amorphous In-Ga-Zn-O (In:Ga:Zn = 10:1:1), In atom (bonded to 6 O; 2.56 Å from the defect) at an O vacancy holding two H (charge +2; as one H on metal and a hydroxyl; the missing O was bonded to 2 In, 1 Ga and 1 Zn; nearest metals In at 2.1 Å, Zn at 2.2 Å, In at 2.2 Å, Ga at 2.4 Å and Ga at 3.7 Å)
functional: LAK on r²SCAN geometries
remark: such values missed their lab check, which had only other elements; a learned potential made the glass
C_Q (e²qQ/h) of ¹¹⁵In: 229 MHz

amorphous InGaZnO4 cooled from the melt at 270 K/ps, In atom (bonded to 5 O; 3.29 Å from the defect) at interstitial H (charge -1; as a hydroxyl; nearest metals Zn at 2.4 Å, Zn at 2.5 Å, Ga at 2.5 Å, Zn at 2.9 Å and Zn at 3.1 Å)
functional: r2SCAN
remark: such values missed their lab check, which had only other elements; a learned potential made the glass; metals trap two of the electrons, and in HSE06 such forms are almost never as stable as charge +1
C_Q (e²qQ/h) of ¹¹⁵In: 224 MHz
asymmetry parameter η of the electric field gradient tensor: 0.42

amorphous In-Ga-Zn oxide (In:Ga:Zn = 3:1:1), In atom (bonded to 5 O; 3.21 Å from the defect) at interstitial H (charge -1; as a hydroxyl; nearest metals In at 2.6 Å, In at 2.6 Å, In at 3.2 Å, Ga at 3.3 Å and Zn at 3.7 Å)
functional: LAK on r²SCAN geometries
remark: such values missed their lab check, which had only other elements; a learned potential made the glass; metals trap two of the electrons, and in HSE06 such forms are almost never as stable as charge +1
C_Q (e²qQ/h) of ¹¹⁵In: 327 MHz

In2O3 with an amorphous structure, In atom (bonded to 6 O and 1 H; to 6 O without the defect; 2.02 Å from the defect) at interstitial H (charge -1; as H on metal; nearest metals In at 1.8 Å, In at 2.0 Å, In at 2.2 Å, In at 3.0 Å and In at 3.4 Å)
functional: HSE06 on r²SCAN geometries
remark: such values missed their lab check, which had only other elements; a learned potential made the glass; usually not the lowest form at this charge; includes a lasting rearrangement of the glass
C_Q (e²qQ/h) of ¹¹⁵In: -263 MHz

amorphous In-Ga-Zn-O (In:Ga:Zn = 2:1:1), In atom (bonded to 6 O; 3.89 Å from the defect) at an O vacancy (charge 0; the missing O was bonded to 2 In and 1 Ga; nearest metals Ga at 1.6 Å, In at 1.7 Å, In at 2.2 Å, Zn at 3.8 Å and In at 3.9 Å)
functional: LAK on r²SCAN geometries
remark: such values missed their lab check, which had only other elements; a learned potential made the glass
C_Q (e²qQ/h) of ¹¹⁵In: 159 MHz

indium gallium oxide (amorphous, 3 In per 1 Ga), In atom (neighbours O at 2.12, 2.12, 2.13 and 2.18 Å; H at 1.80 Å; nearest metal Ga at 3.12 Å; 1.8 Å from the defect) at interstitial H (charge -1; as H on metal; nearest metals In at 1.8 Å, In at 2.0 Å, Ga at 2.8 Å, In at 3.0 Å and Ga at 3.1 Å)
functional: r2SCAN
remark: such values missed their lab check, which had only other elements; a learned potential made the glass; usually not the lowest form at this charge
C_Q (e²qQ/h) of ¹¹⁵In: 243 MHz
asymmetry parameter η of the electric field gradient tensor: 0.83

amorphous In-Ga-Zn oxide (In:Ga:Zn = 4:1:1), In atom (bonded to 6 O at 2.07 to 2.30 Å), defect-free, quenched sample 4
functional: LAK on r²SCAN geometries
remark: such values missed their lab check, which had only other elements; a learned potential made the glass
C_Q (e²qQ/h) of ¹¹⁵In: 157 MHz

amorphous In-Ga-Zn-O (In:Ga:Zn = 2:1:2), In atom (bonded to 5 O; 3.82 Å from the defect) at an O vacancy (charge 0; the missing O was bonded to 3 In and 1 Ga; nearest metals Ga at 1.8 Å, In at 2.0 Å, In at 2.4 Å, In at 2.5 Å and Ga at 3.5 Å)
functional: HSE06 on r²SCAN geometries
remark: such values missed their lab check, which had only other elements; a learned potential made the glass
C_Q (e²qQ/h) of ¹¹⁵In: 206 MHz

amorphous In-Ga-Zn-O (In:Ga:Zn = 1:1:4), In atom (bonded to 5 O and 1 H; to 5 O without the defect; 2.21 Å from the defect) at interstitial H (charge -1; as H on metal; nearest metals Ga at 1.6 Å, In at 2.2 Å, Zn at 2.5 Å, In at 3.4 Å and Ga at 3.5 Å)
functional: LAK on r²SCAN geometries
remark: such values missed their lab check, which had only other elements; a learned potential made the glass; usually not the lowest form at this charge; includes a lasting rearrangement of the glass
C_Q (e²qQ/h) of ¹¹⁵In: -204 MHz

amorphous In-Ga-Zn oxide (In:Ga:Zn = 2:1:3), In atom (bonded to 6 O; 3.89 Å from the defect) at an O vacancy holding two H (charge 0; as two H on metals; the missing O was bonded to 1 In, 1 Ga and 2 Zn; nearest metals Ga at 1.9 Å, Zn at 2.1 Å, Zn at 2.1 Å, In at 2.4 Å and Zn at 3.3 Å)
functional: r2SCAN
remark: such values missed their lab check, which had only other elements; a learned potential made the glass
C_Q (e²qQ/h) of ¹¹⁵In: -268 MHz
asymmetry parameter η of the electric field gradient tensor: 0.86

amorphous In-Ga-Zn oxide (In:Ga:Zn = 4:2:3), In atom (with a share of the trapped electrons; neighbours O at 2.17, 2.25, 2.28 and 2.53 Å; nearest metal In at 3.10 Å; 3.25 Å from the defect) at an O vacancy (charge 0; the missing O was bonded to 2 In and 2 Zn; nearest metals In at 2.1 Å, Zn at 2.1 Å, Zn at 2.6 Å, In at 3.2 Å and In at 3.5 Å)
functional: HSE06 on r²SCAN geometries
remark: such values missed their lab check, which had only other elements; a learned potential made the glass; it may ionize in a larger cell; includes a lasting rearrangement of the glass
C_Q (e²qQ/h) of ¹¹⁵In: -293 MHz
asymmetry parameter η of the electric field gradient tensor: 0.48

amorphous In-Zn oxide (In:Zn = 1:1), In atom (bonded to 6 O; 2.85 Å from the defect) at interstitial H (charge -1; as H on metal; nearest metals In at 1.8 Å, In at 2.0 Å, In at 2.9 Å, In at 2.9 Å and In at 3.0 Å)
functional: HSE06 on r²SCAN geometries
remark: such values missed their lab check, which had only other elements; a learned potential made the glass; usually not the lowest form at this charge
C_Q (e²qQ/h) of ¹¹⁵In: 265 MHz

amorphous In-Ga-Zn oxide (In:Ga:Zn = 5:1:3), In atom (bonded to 6 O at 2.09 to 2.37 Å), defect-free, quenched sample 4
functional: r2SCAN
remark: such values missed their lab check, which had only other elements; a learned potential made the glass
C_Q (e²qQ/h) of ¹¹⁵In: 232 MHz
asymmetry parameter η of the electric field gradient tensor: 0.49

amorphous In-Ga-Zn-O (In:Ga:Zn = 3:2:1), In atom (bonded to 4 O; to 5 O without the defect; 3.03 Å from the defect) at an O vacancy holding two H (charge +2; as one H on metal and a hydroxyl; the missing O was bonded to 2 In, 1 Ga and 1 Zn; nearest metals Ga at 1.9 Å, Zn at 2.4 Å, In at 2.7 Å, In at 3.0 Å and In at 3.7 Å)
functional: LAK on r²SCAN geometries
remark: such values missed their lab check, which had only other elements; a learned potential made the glass
C_Q (e²qQ/h) of ¹¹⁵In: -193 MHz

amorphous In-Zn oxide (In:Zn = 1:3), In atom (bonded to 5 O; 3.83 Å from the defect) at interstitial H (charge -1; as H on metal; nearest metals Zn at 1.8 Å, Zn at 1.9 Å, In at 2.1 Å, Zn at 2.9 Å and Zn at 3.0 Å)
functional: HSE06 on r²SCAN geometries
remark: such values missed their lab check, which had only other elements; a learned potential made the glass; usually not the lowest form at this charge
C_Q (e²qQ/h) of ¹¹⁵In: 73 MHz

indium zinc oxide (amorphous, 2 In per 1 Zn), In atom (bonded to 5 O; 3.38 Å from the defect) at an O vacancy (charge +2; the missing O was bonded to 3 In and 1 Zn; nearest metals Zn at 1.9 Å, In at 2.1 Å, In at 2.4 Å, In at 2.9 Å and In at 3.3 Å)
functional: HSE06 on r²SCAN geometries
remark: such values missed their lab check, which had only other elements; a learned potential made the glass; includes a lasting rearrangement of the glass
C_Q (e²qQ/h) of ¹¹⁵In: -210 MHz